LaSc2In3 (P4/mmm) by DFT-PBEsol -> calculated density 6.592 g/cm^3, average distance from each atom to its closest neighbor 3.103 Å, cell parameter a 3.596 Å, c 11.17 Å, ⟨d⟩ from the Sc site to its 8 NNs 3.052 Å
Cs2InBiIBr5 (P1) by DFT-PBEsol -> calculated density 4.561 g/cm^3, average distance from each atom to its closest neighbor 3.053 Å, cell parameter a 8.201 Å, length of lattice vector b 8.211 Å, c 8.265 Å, ⟨d⟩ from the Cs site to its 6 NNs 3.813 Å
tetragonal NiRuBaGe₂ (I4̄m2, tetragonal) by DFT-r2SCAN -> calculated density 7.057 g/cm^3, average distance from each atom to its closest neighbor 2.598 Å, cell parameter a 4.053 Å, c 12.67 Å, ⟨d⟩ from the Ni site to its 4 NNs 2.387 Å
monoclinic PbSnGe₁₀ (Cm, monoclinic) by DFT-r2SCAN -> calculated density 5.757 g/cm^3, average distance from each atom to its closest neighbor 2.493 Å, cell parameter a 21.62 Å, length of lattice vector b 4.145 Å, c 7.180 Å, conventional unit-cell parameter β 109.4 deg